rev-vdW-DF2 on r²SCAN+rVV10 geometries run on amorphous SiBCN network in which 8% of the atoms are hydrogen (simulation cell Si28B24N54C8H10), one Ne atom, at one cell's bottleneck, in a ring of 4 Si, 3 B and 7 N atoms, centred 1.85 Å from the nearest atom of the undisturbed glass, closest contact Ne to N 2.25 Å (remark: not checked against measurements; the glass is a bond-switching model) finished: barrier to permeation (highest point of the easiest path through the glass, relative to the free gas) = 1.71 eV, barrier to diffusion (highest point of the easiest path through the glass, relative to the lowest site) = 1.81 eV